{"compound": "Ti3TaSi8", "space_group": "Cm", "system": "+3.6% uniaxial strain along [010]", "method": "DFT-PBEsol", "maximum distance from Ta to its first-shell neighbors [angstrom]": 2.830, "average strain perpendicular to the loading direction [%]": -0.952}
{"compound": "Ta2Nb4AsP5", "space_group": "Cm", "system": "under uniaxial strain of +2% in the [010] direction", "method": "DFT-r2SCAN", "maximum distance from Ta to its first-shell neighbors [angstrom]": 2.613, "average strain perpendicular to the loading direction [%]": -0.628}
{"compound": "TaNbW2Se8", "space_group": "Pmm2", "system": "ε_biax = -1.2% in the (010) plane", "method": "r2SCAN+D3(BJ)", "maximum distance from Ta to its first-shell neighbors [angstrom]": 2.572, "out-of-plane strain ε⊥ for the (010) orientation [%]": 0.444}
{"compound": "Ta2NbSi6", "space_group": "C222", "method": "DFT-r2SCAN", "maximum distance from Ta to its first-shell neighbors [angstrom]": 2.833}